Computed values

(110)-oriented Ti3Ta2Ru4Co surface in P4mm, no. 99, 8.6 Å film by DFT-PBEsol => theoretical band gap 0.00 eV
LuCuCoAsP in C222_1, no. 20 by SevenNet-l3i5 (machine-learned potential) (remark: doubtful: it relaxed to a cell whose proportions differ from the given one's by over 8%) => shear modulus (Hill average) 19.36 GPa, Young's modulus (Hill average) 54.62 GPa, highest zone-centre vibration of the computed cell 344.1 cm⁻¹, energy of mixing from LuCuCoP2 and LuCuCoAs2 in the I-4m2 structure -4.759 meV/atom, Poisson's ratio (Hill average) 0.411, longitudinal speed of sound in a polycrystal 3.802 km/s
GaAlNP in Pmc2_1, no. 26 by r2SCAN+D3(BJ)-ATM => formation energy -0.71 eV per atom
PbCd5S3Se3 in Cm, neutral Li interstitial, 36-atom cell, from the pure elements by MACE-MPA-0+D3(BJ) (machine-learned potential) => formation energy -1.23 eV